{"formula": "9R-RuBaO3", "case": "substitutional Co on the Ru site (site 1 of 2), 16.7% Co", "xc": "HISS", "net spin magnetisation per cell [μ_B]": 1, "maximum atom-resolved spin moment [μ_B]": 1.853}
{"formula": "ordered Ba0.5Ca0.5RuO4", "sg": "P-1, no. 2", "case": "substitutional N on the O site (4-fold site), 1 in 24", "xc": "r2SCAN+D3(BJ)", "net spin magnetisation per cell [μ_B]": 11, "maximum atom-resolved spin moment [μ_B]": 0.912}
{"formula": "Mg3BN3", "sg": "P4/mmm, no. 123", "case": "neutral B self-interstitial, 56-atom cell", "xc": "r2SCAN+rVV10", "net spin magnetisation per cell [μ_B]": 1, "maximum atom-resolved spin moment [μ_B]": 0.065}
{"formula": "OsRuP4", "sg": "P2/m", "case": "Mn substituting for Ru, 1 in 8", "xc": "rMS-RPBEl", "net spin magnetisation per cell [μ_B]": 0.996, "maximum atom-resolved spin moment [μ_B]": 1.143}
{"formula": "Rb2FeI4", "sg": "P21", "case": "Cl substituting for I (site 1 of 4), 1 in 16", "xc": "r2SCAN+rVV10", "net spin magnetisation per cell [μ_B]": 16, "maximum atom-resolved spin moment [μ_B]": 3.512}
{"formula": "KBe4As3", "sg": "P4/mmm", "case": "neutral K vacancy, 32-atom cell", "xc": "WC", "remark": "doubtful", "net spin magnetisation per cell [μ_B]": 0.004, "maximum atom-resolved spin moment [μ_B]": 0.000}
{"formula": "Ge3N4", "sg": "I41/amd, no. 141", "case": "substitutional Mn on the Ge site (6-fold site), 1 in 12", "xc": "PBEsol+SOC", "net spin magnetisation per cell [μ_B]": 2.999, "maximum atom-resolved spin moment [μ_B]": 2.779, "largest absolute orbital contribution to an atom's magnetic moment [μ_B]": 0.010}
{"formula": "wurtzite-stannite ZnCu2SiS4", "case": "substitutional I on the S site (site 1 of 3), 6.25% I", "xc": "DFT (PBEsol)", "remark": "doubtful: the k-mesh, or the interpolation on it, may be too coarse", "net spin magnetisation per cell [μ_B]": 0.926, "maximum atom-resolved spin moment [μ_B]": 0.206}
{"formula": "NbInO4", "sg": "Pnc2, no. 30", "case": "substitutional Si on the In site, 1 in 4", "xc": "PBEsol+SOC", "net spin magnetisation per cell [μ_B]": 0.986, "maximum atom-resolved spin moment [μ_B]": 0.437, "largest absolute orbital contribution to an atom's magnetic moment [μ_B]": 0.019}
{"formula": "Sc4Y3N7", "sg": "R-3m, no. 166", "case": "neutral missing Sc atom (site 2 of 2), 42-atom cell", "xc": "DFT (PBEsol)", "remark": "doubtful: it relaxed to a cell whose proportions differ from the given one's by over 8%", "net spin magnetisation per cell [μ_B]": 0.882, "maximum atom-resolved spin moment [μ_B]": 0.122}
{"formula": "Al3GaIn3N7", "sg": "R3m, no. 160", "case": "neutral missing In atom (site 3 of 3), 42-atom cell", "xc": "DFT (LDA)", "remark": "doubtful: the moment doesn't fit the electron count, so bands are partly filled on this k-mesh", "net spin magnetisation per cell [μ_B]": 2.119, "maximum atom-resolved spin moment [μ_B]": 0.759}
{"formula": "scheelite-type VGdO4", "case": "substitutional Cl on the O site, 1 in 16", "xc": "DFT (PBEsol)", "net spin magnetisation per cell [μ_B]": 29, "maximum atom-resolved spin moment [μ_B]": 6.879}
{"formula": "Cs2Au2SnS4", "sg": "C2/c", "case": "Bi substituting for Sn, 1 in 4", "xc": "DFT (r2SCAN)", "net spin magnetisation per cell [μ_B]": 1, "maximum atom-resolved spin moment [μ_B]": 0.157}
{"formula": "RbIrPoO6", "sg": "P312", "case": "neutral Li interstitial, 27-atom cell", "xc": "DFT (LDA)", "net spin magnetisation per cell [μ_B]": 5, "maximum atom-resolved spin moment [μ_B]": 0.819}
{"formula": "Rb2TeN2", "sg": "C2/c, no. 15", "case": "substitutional Si on the N site, 1 in 12", "xc": "DFT (LDA)", "net spin magnetisation per cell [μ_B]": 1, "maximum atom-resolved spin moment [μ_B]": 0.254}
{"formula": "Ga4Al2N3P3", "sg": "P2", "case": "neutral Al vacancy (site 2 of 2), 24-atom cell", "xc": "r2SCAN+rVV10", "remark": "doubtful", "net spin magnetisation per cell [μ_B]": 0.255, "maximum atom-resolved spin moment [μ_B]": 0.036}
{"formula": "PtK3H5", "sg": "P4/mbm, no. 127", "case": "substitutional Fe on the Pt site, 1 in 4", "xc": "TASK", "net spin magnetisation per cell [μ_B]": 2, "maximum atom-resolved spin moment [μ_B]": 2.141}
{"formula": "SrGeP2O8", "sg": "C2/c", "case": "Si substituting for P, 1 in 8", "xc": "r2SCAN+D3(BJ)", "net spin magnetisation per cell [μ_B]": 1, "maximum atom-resolved spin moment [μ_B]": 0.544}
{"formula": "KICl2", "sg": "C2/c, no. 15", "case": "neutral missing Cl atom, 32-atom cell", "xc": "DFT (r2SCAN)", "net spin magnetisation per cell [μ_B]": 1, "maximum atom-resolved spin moment [μ_B]": 0.333}
{"formula": "VMgO3", "sg": "Cmcm, no. 63", "case": "substitutional N on the O site (2-fold site), 1 in 24", "xc": "DFT (PBEsol)", "net spin magnetisation per cell [μ_B]": 7, "maximum atom-resolved spin moment [μ_B]": 0.755}
{"formula": "Ti2SrO5", "sg": "C2, no. 5", "case": "neutral missing Ti atom (site 3 of 3), 48-atom cell", "xc": "hybrid DFT (HSE06)", "remark": "doubtful: two programs disagree under PBEsol", "net spin magnetisation per cell [μ_B]": 4}
{"formula": "SnZnCoO4", "sg": "Imma, no. 74", "case": "neutral Sn antisite on the Co site, 28-atom cell", "xc": "DFT (LDA)", "remark": "doubtful: the moment doesn't fit the electron count, so bands are partly filled on this k-mesh", "net spin magnetisation per cell [μ_B]": 7.736, "maximum atom-resolved spin moment [μ_B]": 2.336}
{"formula": "NbTaO5", "sg": "Cc, no. 9", "case": "substitutional Re on the Ta site, 1 in 4", "xc": "DFT (r2SCAN)", "net spin magnetisation per cell [μ_B]": 2}
{"formula": "RuLaMgBaO6", "sg": "I-4, no. 82", "case": "substitutional Cs on the Ba site, 1 in 4", "xc": "vdW-DF2", "remark": "not the ground state", "net spin magnetisation per cell [μ_B]": 11, "maximum atom-resolved spin moment [μ_B]": 1.721}
{"formula": "fergusonite NbLaO4", "case": "substitutional K on the La site, 1 in 4", "xc": "DFT (PBEsol)", "net spin magnetisation per cell [μ_B]": 1.963, "maximum atom-resolved spin moment [μ_B]": 0.472}
{"formula": "MoLaO4F", "sg": "C2/m, no. 12", "case": "substitutional P on the O site (site 1 of 3), 1 in 16", "xc": "SCAN+rVV10", "net spin magnetisation per cell [μ_B]": 1.001, "maximum atom-resolved spin moment [μ_B]": 0.357}
{"formula": "spinel MnO2", "case": "substitutional Sb on the Mn site, 1 in 8", "xc": "PBEsol+U", "remark": "not the ground state", "net spin magnetisation per cell [μ_B]": 22, "maximum atom-resolved spin moment [μ_B]": 3.317}
{"formula": "MgZn6S3Te4", "sg": "Cm", "case": "As substituting for Te (site 3 of 4), 1 in 12", "xc": "HISS", "remark": "doubtful", "net spin magnetisation per cell [μ_B]": 1}
{"formula": "GeS2", "sg": "I-42d", "case": "Cd substituting for Ge, 1 in 10", "xc": "N12", "net spin magnetisation per cell [μ_B]": 1.951, "maximum atom-resolved spin moment [μ_B]": 0.207}
{"formula": "U2N3", "sg": "P-3m1, no. 164", "case": "substitutional W on the U site, 1 in 12", "xc": "hybrid DFT (HSE06)", "net spin magnetisation per cell [μ_B]": 18, "maximum atom-resolved spin moment [μ_B]": 1.565}
{"formula": "ordered In0.125Ga0.875Se0.75S0.25", "sg": "P3m1, no. 156", "case": "substitutional Pb on the In site, 1 in 4", "xc": "SOGGA11", "remark": "doubtful: the moment doesn't fit the electron count, so bands are partly filled on this k-mesh", "net spin magnetisation per cell [μ_B]": 0.771, "maximum atom-resolved spin moment [μ_B]": 0.105}
{"formula": "orthorhombic HfSrO3", "sg": "Pnma, no. 62", "case": "substitutional vanadium on the Sr site, 1 in 8", "xc": "MS-B86bl", "net spin magnetisation per cell [μ_B]": 3, "maximum atom-resolved spin moment [μ_B]": 2.616}